Computed values

According to CCSD(T)//ωB97X-D3(BJ), dissociative electron attachment to gas-phase AlCl(OH2) yielding Cl⁻ and Al(OH2) (remark: not checked against measurements; a structure keeps a stray imaginary mode) has an Eth (thermochemical, 0 K) of 1.61 eV.